First-principles data

monoclinic HfO2 (P21/c), Ca on Hf's site next to N on O's site, charge +1, spin 1, on the O site with 3 Hf at a mean 2.08 Å, about C1 symmetry, nucleus: O with 1 N at 1.26 Å, 2 Hf at 2.30 to 2.36 Å and 1 Ca at 2.43 Å, 1.26 Å from the atom with the most spin
functional: PBEsol on HSE06 geometries
¹⁷O isotropic hyperfine coupling constant: -7.62 MHz
axial component of the ¹⁷O hyperfine tensor, (A∥ − A_iso)/2: 19.6 MHz
¹⁷O quadrupole coupling constant: -7.79 MHz
atomic spin population (Voronoi partitioning): 0.459 electrons